Calculations on the (10-13) symmetric tilt grain boundary about [1-210] in h.c.p. Ru (normal tension at 0 K, lateral dimensions held fixed, 44-site periodic bicrystal, 2.7 Å narrowest, boundaries 13 Å apart, 450 eV basis cutoff, strain taken against the clean bicrystal's length) with DFT (r2SCAN) yield a distance between the Ru-Ru neighbours that the load stretches most (at the highest stress) of 3.06 Å, a radius of the largest void, to the nearest nucleus (at the highest stress) of 2.1 Å and a largest lateral slip between neighbouring atoms (at the highest stress) of 0.1 Å.